Computed values

Y2CuAgSn (Amm2), at 6 GPa by hybrid DFT (HSE06) → calculated band gap 0.00 eV